Simulation summary

* RaGa2 (P6/mmm): DFT-r2SCAN formation enthalpy -0.46 eV per atom
* Ca₃Ru(CN)₄ (No. 2): DFT (LDA) formation enthalpy -0.61 eV per atom
* Ca₂CuZn₂P₃ (No. 194): r2SCAN+rVV10 formation enthalpy -0.91 eV per atom
* CsKWO₄ (No. 63): DFT-r2SCAN formation enthalpy -2.35 eV per atom
* CsAsCl₆ (No. 1): r2SCAN+rVV10 formation enthalpy -1.10 eV per atom
* NaAgAl2Cl8 (I-4): r2SCAN+rVV10 formation enthalpy -1.70 eV per atom
* Nb2O3BrCl3 (Pna21), no spin: DFT-r2SCAN formation enthalpy -2.11 eV per atom
* SrB2S4 (Cc): DFT-r2SCAN formation enthalpy -1.09 eV per atom